Calculated properties

- chlorinated monoclinic HfO2(-111) surface with 2.3 terminal and 6.9 bridging Cl atoms per nm², Mo(CO)6 adsorbed, slab cell with a surface area of 1.31 nm²: r2SCAN+rVV10 (remark: includes the strain of a crowded layer) supercell dipole moment change due to adsorption, positive when the positive end points to the vacuum 0.04 e Å, zero-point energy correction to the adsorption energy 0.01 eV, adsorption entropy ΔS_ads at 250 °C and 1 bar, harmonic approximation -168 J/(mol K)
- amorphous SiO2 with 4.1 OH per nm², bis(N,N'-diisopropylacetamidinato)cobalt adsorbed, 1.45 nm² cell: r2SCAN+rVV10 (remark: one patch of a glass that a learned potential made; the slab has a lower form) supercell dipole moment change due to adsorption, positive when the positive end points to the vacuum 0.55 e Å, zero-point energy correction to the adsorption energy 0.07 eV, adsorption entropy ΔS_ads at 250 °C and 1 bar, harmonic approximation -253 J/(mol K)